{"formula": "trigonal CGePb2", "sg": "P3m1, trigonal", "xc": "PET-OMat-S (machine-learned potential)", "volume per atom [Å³ per atom]": 26.1}